Calculated properties

crystal & space group & method & mean atomic volume [A^3/atom] \\
\hline
InAlS$_{2}$ & I4/mcm & r²SCAN & 23 \\